Computed values

1. short-circuited metal-insulator-metal stack (metal: V(110), insulator: wurtzite AlN(0001)), single-domain film of 8 cation layers, sharp interfaces, bcc V electrodes strained to the film lattice: PBEsol with a finer k-mesh on r²SCAN+rVV10 geometries (remark: the same calculation in HSE06 missed its lab check) Schottky barrier for electrons Φ_Bn (P away from the contact) 1.44 eV, Schottky barrier for electrons Φ_Bn (P toward the contact) 2.40 eV, hole barrier Φ_h at the interface with negative bound polarization charge 2.81 eV, hole injection barrier at the electrode to which the polarization points 1.85 eV
2. NH₃* + I* → NH₂* + HI* on Si-terminated RhSi(011) (MnP-type, b < a < c): RPBE//rev-vdW-DF2 (remark: not checked against measurements) ΔE_r (each adsorbed species calculated separately) 1.11 eV
3. platinum (Fm3̄m, No. 225), B at a vacancy trap site, B coordinated by 5 Pt, vacancy formation energy included, relative to α-rhombohedral boron: PBEsol on rescaled r²SCAN geometries (remark: not checked against measurements; run without spin, though r2SCAN would give the crystal moments) heat of solution without zero-point correction 0.39 eV
4. clean Mo(110) surface, reaction Hf(NMe2)4 → C8H23HfN4* + H* (by C-H scission; Hf(NMe2)4 = tetrakis(dimethylamido)hafnium) at a full inhibitor layer of bis(dimethylamino)dimethylsilane (bound by SiMe2(NMe2)2 → SiC6H17N2* + ½ H2; 2.0 per nm²), less one molecule per cell,, 1.54 nm² supercell, gas pressure 10 Pa: transition-state theory on optB88-vdW//r²SCAN+rVV10 (remark: not checked against measurements; an unconfirmed saddle; the inhibitors move aside, over an unknown barrier; with estimated vibrations) Arrhenius activation energy of the reaction from the adsorbed state at 250 °C 0.72 eV, log10 of the rate constant from the adsorbed state in s⁻¹ at 250 °C 6.2, log10(k_−1/s⁻¹) for the reverse step at 250 °C 2.0, base-10 logarithm of the reactive sticking coefficient, 250 °C -3.4
5. bare AlN(10-10), B atom (in BCl2; bonded to 2 Cl, and to N of the surface) of reacted BCl3 (split into BCl2 (on Al and N) and Cl (on Al)), coverage 1.08 per nm²: HSE06 ΔSCF on r²SCAN+rVV10 geometries (remark: not checked against measurements; other products may be lower; less sure, as electrons probably drifted into a level that the hole pulls down) B 1s core-level shift with respect to B bound to 3 Cl atoms in gaseous BCl₃ -1.89 eV
6. gaseous Y(SiH3)Cl, name: chloro(silyl)yttrium: ωB97M-V//ωB97X-D3(BJ) (remark: not checked against measurements) EA_adiab 1.53 eV
7. a 4-layer stack of MoSe2 in AbA BcB AbA BaB stacking, sites lettered from the bottom, anions in capitals: optB86b-vdW (remark: not checked against measurements) interlayer distance between the facing atomic planes of layers 1 and 2 from the bottom 3.166 Å, interlayer distance between the facing atomic planes of layers 2 and 3 from the bottom 3.168 Å, interlayer distance between the facing atomic planes of layers 3 and 4 from the bottom 3.173 Å
8. amorphous oxide with a metal composition of In:Ga:Zn = 1:1:2, O atom (bonded to 1 In, 1 Ga and 1 Zn; 3.65 Å from the defect) at interstitial H (charge -1; as H on metal; nearest metals In at 1.8 Å, In at 2.0 Å, In at 2.9 Å, Zn at 3.0 Å and Zn at 3.0 Å): r²SCAN (remark: such values missed their lab check; a learned potential made the glass; usually not the lowest form at this charge; includes a lasting rearrangement of the glass) C_Q (e²qQ/h) of ¹⁷O 4.40 MHz, asymmetry parameter η of the electric field gradient tensor 0.58
9. wurtzite GaN doped with 12.5% Sc on the cation sites, fully relaxed, single Ga₄₂Sc₆N₄₈ SQS: HSE06 (remark: not checked against measurements) open-circuit LA velocity along c, v_L^D 7.76 km s⁻¹
10. D019 Al3Y(0001) with one adsorbed O atom per cell, surface cell area 137 Å²: r²SCAN (remark: not checked against measurements; includes a change of the whole surface's reconstruction) fraction of reflected electrons with conserved in-plane wavevector 0.58, interband reflection probability of electrons 0.34
11. amorphous Si₃N₄ with surface densities of 4.3 NH₂ and 4.3 NH per nm², (ethylcyclopentadienyl)(pyrrolyl)ruthenium adsorbed on a full inhibitor layer of acetylacetone (enol) (bound by Hacac + NH2* → C5H7O2* + NH3; 3.4 per nm²), less one molecule per cell,, 1.16 nm² supercell, gas pressure 10 Pa: transition-state theory on optB88-vdW//r²SCAN+rVV10 (remark: not checked against measurements; one patch of a glass that a learned potential made; the slab has a lower form; with estimated vibrations) common logarithm of the fraction of sites occupied by the intact molecule at equilibrium at 250 °C, disregarding reactions -4.5
12. tetragonal barium titanate (P4mm, No. 99), silicon atom occupying an oxygen lattice site (SiO), Wyckoff 1b site, 2-fold coordinated by Ti, mean neighbour distance 2.05 Å: DD-RSH-CAM (remark: the perfect host is probably unstable at 0 K; this charge state isn't settled) r_min(Si–Ti), charge state q = -2 2.21 Å, off-center displacement of Si (charge state -2) 0.13 Å
13. initially bare Ru(0001), after adsorbing 23.8 F per nm², 0.76 nm² cell: rev-vdW-DF2//r²SCAN+rVV10 (remark: a rebuilt layer, which a real surface needn't reach; r2SCAN+rVV10 missed its lab check on level shifts) E_vac − E_F 7.67 eV, ΔΦ relative to the unmodified surface 2.44 eV
14. model SiOCH: methylated a-SiO₂, 2.8 Si-CH₃ nm⁻², 1.4 OH nm⁻², AsH3 adsorbed, 1.45 nm² surface unit cell: transition-state theory on rev-vdW-DF2//r²SCAN+rVV10 (remark: not checked against measurements; one patch of a glass that a learned potential made; the slab may have a lower form) Arrhenius E_des for intact molecular desorption at 250 °C 0.24 eV, log10(k_des/s⁻¹) for molecular desorption at 150 °C 11.5, log10(k_des/s⁻¹) for molecular desorption at 250 °C 12.0, log10(k_des/s⁻¹) for molecular desorption at 350 °C 12.4, log10(k_des/s⁻¹) for molecular desorption at 450 °C 12.6
15. antipolar orthorhombic (Pbca) ZrO2 with La on 6.25% of the cation sites, Gd on 6.25% of the cation sites and compensating vacancies on 3.12% of the O sites, stress-free, one quasi-random Zr28La2Gd2O62 cell: r²SCAN+rVV10 ECN(La) 6.5, mean La bond length 2.397 Å, ECN(Zr) 6.6, mean Zr bond length 2.145 Å, ECN(Gd) 6.7, mean Gd bond length 2.322 Å
16. breakup of surface-bound CH₃CC into an adsorbed CH₂CC fragment and one hydrogen adatom on the scandium/silicon-terminated (010) face of ScSi (c the shortest axis, b the longest): harmonic transition-state theory on RPBE//rev-vdW-DF2 log10 k_fwd (s⁻¹) at 200 °C 2.9, log10 k_fwd (s⁻¹) at 300 °C 4.5, log10 k_fwd (s⁻¹) at 400 °C 5.6, log10(k_rev/s⁻¹) at 300 °C, per site at unit coverages 4.1
17. noncentrosymmetric orthorhombic Pca2₁ polymorph of HfO₂, (001) orientation, 0% biaxial strain, uniform P reversal, SA pathway (O across the cation planes) via Pbcm: PBEsol (remark: not checked against measurements) ΔE_sw (switching barrier) 172.6 meV per formula unit, spontaneous polarization P_s (half the switched charge along c) 67.7 μC/cm2
18. a-InGaZnO₄ (cooling rate 3 K/ps), hydroxyl's O at an O vacancy holding two H (charge +2): HSE06 ΔSCF on r²SCAN geometries (remark: a learned potential made the glass; without the cell's charged background, about 0.2 eV higher per unit of positive charge; some sites include a lasting rearrangement of the glass) mean O 1s core-level binding-energy shift over 7 sites (relative to the O mean in the defect-free film) 1.42 eV, lowest of 7 site-resolved oxygen 1s binding-energy shifts, with the oxygen mean in the defect-free film taken as zero 0.63 eV, O 1s binding energy minus its mean over O atoms in the defect-free film, highest of 7 sites 1.97 eV
19. organosilicate glass (SiCOH) with two methyl groups to three Si (modelled as Si27C18O45H54), one Ne atom, at one cell's lowest site, centred 2.25 Å from the nearest atom of the undisturbed glass, closest contact Ne to H 2.54 Å: r²SCAN on r²SCAN+rVV10 geometries (remark: not checked against measurements; the glass is a bond-switching model) solution energy (relative to the free gas, negative if bound) -0.06 eV
20. peracetic acid-mediated oxidation of the Si–H bond of Si(GeH₃)₂(SiH₃)-H (a molecular model of SiGe) in water, 3 additional explicit water molecules, 1 M etchant, single-step oxidation: ωB97M-V/SMD//B3LYP-D4 (remark: this method missed its lab check) reactant-complex free energy at 25 °C, referenced to the free reactants 22.0 kJ mol⁻¹, Gibbs free energy change from the separated reactants to the product complex at 25 °C -381.3 kJ mol⁻¹
21. Ga-Y co-doped wurtzite AlN with 12.5% Ga and 12.5% Y on the cation sites, fully relaxed, single Al₃₆Ga₆Y₆N₄₈ SQS: LDA (remark: the same calculation in r2SCAN+rVV10 missed its lab check) electronic dielectric constant in the basal plane 5.09, optical dielectric constant along the c-axis 5.24
22. free-standing Hf₀.₅Zr₀.₅O₂ slab (parent phase: polar orthorhombic Pca21, orientation: (111), cation layers: 2), c as the polar axis, Hf layers alternating with Zr layers, each surface carrying 4 adsorbed H₂O per 45 Å²: r²SCAN+rVV10 (remark: not checked against measurements; includes the effect of the field from its faces' net charge) excess normal force per unit width per face along the 7.14 Å cell edge (positive in tension) -0.41 N/m, excess stress per surface transverse to the 7.14 Å cell edge (positive values tensile) 0.25 N/m, magnitude of the shear component of the excess stress per face along the 7.14 Å axis 0.30 N/m
23. aqueous [Cu(NH2OH)(H2O)3]⁺, roughly seesaw, singlet, ligand bound by 1 amine N, protonated at O on N; ligand, in any protonation state: hydroxylamine: ωB97M-V/SMD//B3LYP-D4 with no outer waters q_IAO(Cu) 0.72 e, net charge on the NH₂OH ligand from IAO population analysis 0.06 e, mean IAO charge of the aqua ligands 0.07 e, max q_IAO(H) 0.438 e
24. free-standing ZrO₂ slab (parent phase: polar orthorhombic Pca21, orientation: (100), cation layers: 4), c as the polar axis, unpassivated: HSE06 on r²SCAN+rVV10 geometries (remark: not checked against measurements; it may have no barrier to the lower form; only metastable) surface energy per unit area (mean of both faces) 1.75 J m⁻², ΔE_tot w.r.t. the bulk P21/c phase 766.7 meV per cation, abs. face-to-face vacuum-level offset 0.38 eV